First-principles data

HSE06 gives a neutral Se vacancy (V_Se) (site 4 of 7) in Y4ScSe7 (space group Cm, No. 8) (36-atom supercell, elemental reference states) (remark: doubtful: it includes the strain energy of another functional's geometry) an E_f of 4.45 eV. r²SCAN+D3(BJ) predicts that a Se substitutional on Te (Se_Te) in Hf3S5Te (space group P3m1, No. 156) (on 1 of 4 sublattice sites) has a ΔE_sub of -0.97 eV. DSH gives a neutral O vacancy in BaSbAsO6 (space group P312) (27-atom cell) a calculated widest band gap in the vicinity of the Fermi level of 4.920 eV and a calculated HOMO-LUMO energy gap ΔEHL of 4.920 eV. LDA gives a neutral Zn vacancy (site 4 of 4) in Zn4S3Te (space group R3m) (32-atom cell) a maximum site-projected spin moment of 0.000 μ_B. DD-PBE0 gives a neutral Ga vacancy (site 4 of 5) in In3Ga5N8 (space group Pm) (32-atom cell) a calculated widest band gap in the vicinity of the Fermi level of 0.903 eV, a calculated HOMO-LUMO energy gap ΔEHL of 0.903 eV, a M_tot per cell of 3 μ_B and a maximum site-projected spin moment of 0.660 μ_B. HSE06 gives a neutral Sr antisite on the Pt site (Sr_Pt) in SrCa3Pt (space group Pm-3m, No. 221) (simulation box of 40 atoms) a D(E) averaged from about 0.4 eV below to about 0.4 eV above EF of 0.591 states/eV per atom. HSE06 predicts that the (100) surface of SrV3O8 (space group C2/m) (4.3 Å film) has a net spin moment of 0.08 μB/atom. PET-MAD-S 1.6 (machine-learned potential) predicts that Ba2SnPb3Te6 (space group Cm, No. 8) has a volume per atom of 37.3 Å3/atom. LDA predicts that an Y substitutional on Ca (Y_Ca) in calcium scandate (space group Cmcm, No. 63) (on 1 of 6 sublattice sites) (remark: doubtful: it includes the strain energy of another functional's geometry) has a ΔE_sub of -0.61 eV. PET-OMAD-S (machine-learned potential) gives the (101) RuRh4Al5 surface (space group P4/mmm, No. 123) (11.7 Å thick) a surface formation energy of 2.76 J/m2. AM05 gives Mo substituting for Fe (next to 4 Fe and 8 Ni) in Fe5Pt2PdNi2 (space group P4mm) (20% Mo) a D(E) averaged from about 0.4 eV below to about 0.4 eV above EF of 0.902 states/eV per atom, a spin polarization ratio near the Fermi energy of -36.48 %, a M_tot per cell of 13.39 μ_B and a maximum site-projected spin moment of 2.955 μ_B. r²SCAN predicts that Zr4IrRhCo2 (space group Amm2, No. 38) has a shear sound speed (polycrystalline) of 2.460 km s⁻¹ and a Debye temperature ΘD from the average sound velocity of 318.4 K.